DFT results

Task: estimate the PBE0 result for the tantalum-nitrogen pair (Ta_Hf–N_O) in monoclinic hafnium dioxide (remark: N_O–Ta_Hf(+6) has rearranged away from the named sites; N_O–Ta_Hf(+6) may not be converged; the host may rearrange around N_O–Ta_Hf(+5)).
Answer: (6+/5+) charge transition level above the VBM 0.67 eV

Q: What does DD-RSH-CAM give for a silicon-on-aluminum substitution in Rb2NaAl6F21 (#5) (4c lattice site at (0.19, 0.22, 0.31) in reduced coordinates) (remark: By its imaginary polar vibration the perfect crystal would distort at 0 K, and these numbers are for the undistorted form)?
A: The (+/-) charge transition level above the VBM is 11.83 eV and the (+/-) charge transition level below the CBM is 2.74 eV.

Q: What does r2SCAN with HSE06 band edges give for F on O's site in ZrSi2O6 (C2/c) (site 8f at 0.14 0.26 0.21) (remark: further charges may be stable)?
A: The (+/0) charge transition level above the VBM is 4.62 eV and the (+/0) charge transition level below the CBM is 2.16 eV.

Q: What does DFT-HSE06 give for a tin-on-arsenic substitution in Ti2Ir2BiAs (#6) (on the 1b lattice site at 0.62, 0.5, 0.39)?
A: The (0/-) charge transition level above the VBM is 0.01 eV and the (0/-) charge transition level below the CBM is 1.23 eV.

Q: What does DFT-HSE06 give for F on Te's site in Cu2ZnGeTe3S (Cm) (site 2a at 0.61 0 0.2)?
A: The (+/-) charge transition level above the VBM is 0.34 eV and the (+/-) charge transition level below the CBM is 0.15 eV.

Q: What does r2SCAN with HSE06 band edges give for a lithium-on-cadmium substitution in orthorhombic copper cadmium germanium selenide?
A: The (0/-) charge transition level above the VBM is 0.05 eV and the (0/-) charge transition level below the CBM is 0.89 eV.

Q: What does r2SCAN with HSE06 band edges give for a gold-on-indium substitution in IGZO (#160)?
A: The (2+/+) charge transition level above the VBM is 1.30 eV, the (2+/+) charge transition level below the CBM is 1.71 eV, the (+/0) charge transition level above the VBM is 1.73 eV, the (+/0) charge transition level below the CBM is 1.28 eV, the (0/-) charge transition level above the VBM is 2.82 eV and the (0/-) charge transition level below the CBM is 0.19 eV.

Task: estimate the r2SCAN with HSE06 band edges result for an iron-on-gallium substitution in ordered In0.125Ga0.875As (#216) (on the 24g position, fractional coordinates 0.0, 0.25, 0.25).
Answer: (0/-) charge transition level above the VBM 0.61 eV and (0/-) charge transition level below the CBM 0.44 eV